Simulation summary

TaMoFe4 (space group F-43m), W substituting for Mo, 1 in 4 by SevenNet-0 (machine-learned potential) -> substitution energy 0.1 eV
Ga$_7$Te$_{10}$ (space group R32), Ni substitutional on Ga (site 1 of 3), 1/14 substitution by r2SCAN meta-GGA -> substitution energy 2.0 eV
Ag$_3$BiSe$_4$ (space group C2/m), S substitutional on Se (next to 4 Ag and 2 Bi), 1/16 substitution by r2SCAN meta-GGA -> substitution energy 0.1 eV
VSn$_4$S$_3$Se$_7$ (space group P3m1), Sb substitutional on Sn (site 2 of 4), 1/12 substitution by r2SCAN+D3(BJ) (remark: doubtful: it includes the strain energy of another functional's geometry) -> substitution energy 0.9 eV